With HSE06+D3(BJ), we obtain for C4H3BrN2 (P2_1/c, monoclinic) (P = 1 GPa) a computed energy band gap of 4.46 eV.
With DFT (PBEsol), we obtain for Sc3CoCu2 (P4/mmm) (on the lattice of Sc3CoAu2) a mean density of states in a window of roughly ±0.2 eV centred on E_F of 0.755 states/eV per atom, a spin polarization near E_F of 9.00 %, a maximum local spin moment of 0.701 μ_B, an E_MCA (positive: easy axis, negative: easy plane) of 0.004 meV atom⁻¹, a K_MCA (> 0 for an easy axis) of 0.036 MJ/m³ and an orbital magnetic moment μ_L of the most magnetic species of 0.042 μ_B.